formula, system, functional, remark, upper limit of log10 k∞ (k∞ in s⁻¹) at 200 °C, upper limit of log10 k∞ (k∞ in s⁻¹) at 300 °C, upper limit of log10 k∞ (k∞ in s⁻¹) at 400 °C
the gas-phase reaction BCl2(OMe) → BCl2 + OMe, -, a collision-limit estimate on CCSD(T)//PBE0-D3(BJ), not checked against measurements, -43.9, -32.9, -25.3
the gas-phase reaction AlMe2(SiH3) → AlMe(SiH3) + Me, -, a collision-limit estimate on CCSD(T)//PBE0-D3(BJ), not checked against measurements, -19.1, -12.7, -8.1
gas-phase reaction Pb(OH)3 → Pb(OH)2 + OH, -, a collision-limit estimate on ωB97M-V//PBE0-D3(BJ), not checked against measurements, 6.9, 8.6, 9.8
gas-phase reaction V(NtBu)(OiPr)3 → V(NtBu)(OiPr)2 + OiPr, -, a collision-limit estimate on r2SCAN-D4//PBE0-D3(BJ), not checked against measurements, -19.8, -12.7, -7.6
gas-phase reaction WBr2 → WBr + Br, -, a collision-limit estimate on PBE0-D3(BJ), not checked against measurements; a ground state's spin is unsure, -25.5, -18.3, -13.3
the gas-phase reaction YI3 → YI2 + I, -, a collision-limit estimate on CCSD(T)//PBE0-D3(BJ), not checked against measurements, -24.4, -17.2, -12.1
gas-phase reaction GaCl2(OtBu) → GaCl(OtBu) + Cl, -, a collision-limit estimate on r2SCAN-D4//PBE0-D3(BJ), not checked against measurements, -27.1, -19.4, -14.0
gas-phase reaction Ni(hfac)2 → Ni(hfac) + hfac, hfac: hexafluoroacetylacetonato, a collision-limit estimate on ωB97M(2)//PBE0-D3(BJ), not checked against measurements; a ground state's spin is unsure, -17.5, -10.8, -6.1
gas-phase reaction AlEt3(py) → AlEt3 + pyridine, py: pyridine, a collision-limit estimate on PBE0-D3(BJ), not checked against measurements, 6.0, 8.2, 9.7
gas-phase reaction BCl2(NEt2) → BCl(NEt2) + Cl, -, a collision-limit estimate on PBE0-D3(BJ), not checked against measurements, -36.9, -27.4, -20.7
the gas-phase reaction Co(CO)2(NO)(SMe2) → Co(CO)2(NO) + Me2S, -, a collision-limit estimate on ωB97M-V//PBE0-D3(BJ), not checked against measurements; spin-contaminated, 7.4, 9.4, 10.8
gas-phase reaction Hf(nPr)(NMe2)3 → Hf(NMe2)3 + nPr, -, a collision-limit estimate on PBE0-D3(BJ), not checked against measurements, -13.2, -7.4, -3.3
gas-phase reaction SeH(OEt) → SeH + OEt, -, a collision-limit estimate on CCSD(T)//PBE0-D3(BJ), not checked against measurements, -6.0, -1.8, 1.1
gas-phase reaction GeMe2 → GeMe + Me, -, a collision-limit estimate on PBE0-D3(BJ), not checked against measurements; a structure keeps a stray imaginary mode, -11.4, -6.3, -2.8
gas-phase reaction Ru(CO)4(NH3) → Ru(CO)4 + NH3, -, a collision-limit estimate on ωB97M(2)//PBE0-D3(BJ), not checked against measurements, 7.5, 9.3, 10.6
gas-phase reaction [InMe2(OiPr)]2 → 2 InMe2(OiPr), -, a collision-limit estimate on ωB97M(2)//PBE0-D3(BJ), not checked against measurements, -2.8, 1.3, 4.2
the gas-phase reaction Hf(NHtBu)(OMe)3 → Hf(OMe)3 + NHtBu, -, a collision-limit estimate on PBE0-D3(BJ), not checked against measurements, -21.8, -14.1, -8.8
gas-phase reaction SnCl3(acac) → SnCl2(acac) + Cl, acac: acetylacetonato, a collision-limit estimate on ωB97M(2)//PBE0-D3(BJ), not checked against measurements, -21.1, -14.4, -9.8
gas-phase reaction AsMe2(NiPr2) → AsMe2 + NiPr2, -, a collision-limit estimate on ωB97M-V//PBE0-D3(BJ), not checked against measurements, -5.2, -0.8, 2.3
gas-phase reaction InMe(NMe2)2 → InMe(NMe2) + NMe2, -, a collision-limit estimate on CCSD(T)//PBE0-D3(BJ), not checked against measurements, -8.1, -3.3, 0.1
gas-phase reaction PtMe2(PMe3)2 → PtMe2(PMe3) + PMe3, -, a collision-limit estimate on ωB97M(2)//PBE0-D3(BJ), not checked against measurements, -1.6, 2.1, 4.7
gas-phase reaction ReCl6 → ReCl5 + Cl, -, a collision-limit estimate on ωB97M(2)//PBE0-D3(BJ), not checked against measurements; spin-orbit coupling is treated only roughly, 3.6, 6.0, 7.6
gas-phase reaction [La(SMe)3]2 → 2 La(SMe)3, -, a collision-limit estimate on ωB97M(2)//PBE0-D3(BJ), not checked against measurements, -12.9, -7.4, -3.5
gas-phase reaction GeMe2(OMe)2 → GeMe2(OMe) + OMe, -, a collision-limit estimate on ωB97M(2)//PBE0-D3(BJ), not checked against measurements, -24.8, -17.0, -11.6